formation of MoH(CH2CHCHCH2)2(SiH3) from Mo(CH2CHCHCH2)2 and SiH4 by gas-phase oxidative addition by ωB97M-V//ωB97X-D3(BJ) (remark: this method missed its lab check on transition metals' reaction enthalpies; the bond is only partly broken in the product) → H(products) − H(reactants) at 298 K -144.2 kJ/mol, Gibbs free energy of the products relative to the reactants at 100 °C and 1 bar -79.1 kJ/mol, Gibbs free energy of the products relative to the reactants at 200 °C and 1 bar -61.8 kJ/mol, Gibbs free energy of the products relative to the reactants at 300 °C and 1 bar -44.7 kJ/mol, Gibbs free energy of the products relative to the reactants at 400 °C and 1 bar -27.8 kJ/mol
gas-phase reaction MoO(CH3O)2Cl2 + CH3OH → MoO(CH3O)3Cl + HCl by CCSD(T)//ωB97X-D3(BJ) (remark: the same calculation in ωB97M-V missed its lab check on transition metals' reaction enthalpies) → H(products) − H(reactants) at 298 K 16.6 kJ/mol
the gas-phase oxidative addition Ir(EtCp) + SiHCl3 → IrH(SiCl3)(EtCp) by ωB97M-V//ωB97X-D3(BJ) (remark: this method missed its lab check on transition metals' reaction enthalpies; strong spin-orbit coupling is left out; an atom bridges the metal and another atom in the product) → H(products) − H(reactants) at 298 K -361.7 kJ/mol, Gibbs free energy of the products relative to the reactants at 100 °C and 1 bar -285.7 kJ/mol, Gibbs free energy of the products relative to the reactants at 200 °C and 1 bar -264.5 kJ/mol, Gibbs free energy of the products relative to the reactants at 300 °C and 1 bar -243.4 kJ/mol, Gibbs free energy of the products relative to the reactants at 400 °C and 1 bar -222.3 kJ/mol
gas-phase abstraction Ru(dmbd)(CO)3 + Br → Ru(CH3C(CH2)C(CH2)CH2)(CO)3 + HBr, dmbd: 2,3-dimethylbutadiene by r2SCAN-D4//ωB97X-D3(BJ) (remark: the same calculation in ωB97M-V missed its lab check on transition metals' reaction enthalpies) → H(products) − H(reactants) at 298 K 2.5 kJ/mol
gas-phase reaction GeCl4 + PH3 → GeCl3PH2 + HCl by ωB97M-V//ωB97X-D3(BJ) → H(products) − H(reactants) at 298 K 27.3 kJ/mol, Gibbs free energy of the products relative to the reactants at 100 °C and 1 bar 21.0 kJ/mol, Gibbs free energy of the products relative to the reactants at 200 °C and 1 bar 19.3 kJ/mol, Gibbs free energy of the products relative to the reactants at 300 °C and 1 bar 17.5 kJ/mol, Gibbs free energy of the products relative to the reactants at 400 °C and 1 bar 15.6 kJ/mol
gas-phase silylation reaction RhCl3 + SiHCl3 → Rh(SiCl3)Cl2 + HCl by PBE0-D3(BJ)//ωB97X-D3(BJ) (remark: not checked against measurements; a ground state's spin is unsure) → H(products) − H(reactants) at 298 K -87.9 kJ/mol
vapor-phase conversion of WF6 and GeH3 into WF5 and GeH3F by an abstraction mechanism by ωB97M-V//ωB97X-D3(BJ) (remark: this method missed its lab check on transition metals' reaction enthalpies; strong spin-orbit coupling is left out) → H(products) − H(reactants) at 298 K -39.0 kJ/mol, Gibbs free energy of the products relative to the reactants at 100 °C and 1 bar -55.2 kJ/mol, Gibbs free energy of the products relative to the reactants at 200 °C and 1 bar -59.0 kJ/mol, Gibbs free energy of the products relative to the reactants at 300 °C and 1 bar -62.6 kJ/mol, Gibbs free energy of the products relative to the reactants at 400 °C and 1 bar -66.2 kJ/mol
gas-phase protolysis SiH(N(CH3)2)3 + CH3OH → Si(N(CH3)2)3(OCH3) + H2 by PW6B95-D3(BJ)//ωB97X-D3(BJ) → H(products) − H(reactants) at 298 K -113.5 kJ/mol
the gas-phase abstraction Ru(cymene)(chd) + OH → Ru(cyclo[CH2CHCHCHCHCH])(cymene) + H2O, chd: 1,3-cyclohexadiene, cymene: p-cymene by ωB97M-V//ωB97X-D3(BJ) (remark: this method missed its lab check on transition metals' reaction enthalpies) → H(products) − H(reactants) at 298 K -134.5 kJ/mol, Gibbs free energy of the products relative to the reactants at 100 °C and 1 bar -142.3 kJ/mol, Gibbs free energy of the products relative to the reactants at 200 °C and 1 bar -144.2 kJ/mol, Gibbs free energy of the products relative to the reactants at 300 °C and 1 bar -146.2 kJ/mol, Gibbs free energy of the products relative to the reactants at 400 °C and 1 bar -148.2 kJ/mol
bimolecular gas-phase exchange In(C2H5)Cl2 + Zn(C2H5)2 → In(C2H5)2Cl + Zn(C2H5)Cl by PBE0-D3(BJ)//ωB97X-D3(BJ) (remark: not checked against measurements) → H(products) − H(reactants) at 298 K -35.1 kJ/mol
gas-phase reaction Rh(Me-amd)(CO)2 + H2S → RhH(Me-amd)(SH)(CO)2, Me-amd: N,N'-dimethylacetamidinate by PW6B95-D3(BJ)//ωB97X-D3(BJ) (remark: the same calculation in ωB97M-V missed its lab check on transition metals' reaction enthalpies; a species has a lower, rearranged form) → H(products) − H(reactants) at 298 K 18.7 kJ/mol
bimolecular gas-phase exchange ScBr3 + SiCl4 → ScBr2Cl + SiBrCl3 by ωB97M-V//ωB97X-D3(BJ) (remark: not checked against measurements) → H(products) − H(reactants) at 298 K 7.5 kJ/mol, Gibbs free energy of the products relative to the reactants at 100 °C and 1 bar -1.1 kJ/mol, Gibbs free energy of the products relative to the reactants at 200 °C and 1 bar -3.4 kJ/mol, Gibbs free energy of the products relative to the reactants at 300 °C and 1 bar -5.8 kJ/mol, Gibbs free energy of the products relative to the reactants at 400 °C and 1 bar -8.1 kJ/mol
gas-phase abstraction Si(CH3)3(N(CH3)2) + O → Si(CH2)(CH3)2(N(CH3)2) + OH by PW6B95-D3(BJ)//ωB97X-D3(BJ) → H(products) − H(reactants) at 298 K -6.0 kJ/mol
gas-phase reaction SiCl3F + HF → SiCl2F2 + HCl by PBE0-D3(BJ)//ωB97X-D3(BJ) → H(products) − H(reactants) at 298 K -47.3 kJ/mol
bimolecular gas-phase exchange IrCl(CO)3 + SiH2I2 → IrI(CO)3 + SiH2ClI by r2SCAN-D4//ωB97X-D3(BJ) (remark: not checked against measurements) → H(products) − H(reactants) at 298 K -46.9 kJ/mol
bimolecular gas-phase exchange WBr5 + SiCl4 → WBr4Cl + SiBrCl3 by ωB97M-V//ωB97X-D3(BJ) (remark: not checked against measurements; strong spin-orbit coupling is left out) → H(products) − H(reactants) at 298 K 6.3 kJ/mol, Gibbs free energy of the products relative to the reactants at 100 °C and 1 bar 1.1 kJ/mol, Gibbs free energy of the products relative to the reactants at 200 °C and 1 bar -0.4 kJ/mol, Gibbs free energy of the products relative to the reactants at 300 °C and 1 bar -1.9 kJ/mol, Gibbs free energy of the products relative to the reactants at 400 °C and 1 bar -3.4 kJ/mol